Al2TaNbO8 in Cm, -1% biaxial strain in the (100) plane by revTPSS -> electron effective mass 1.49 m₀
C28H22O2S4 in P21/c, at 0.5 GPa by LDA -> mh* (harmonic average over directions) 1.389 m₀
Pb4S2SeTe in R3m, R3m order with 10% unlike pairs by PBEsol -> volume 28.2 Å³ per atom
MnC18N5H16O4 in P-1, [001] axis strained uniaxially by +3% by rVV10 -> lowest ω_opt(Γ) (< 0 if imaginary) 34.66 cm⁻¹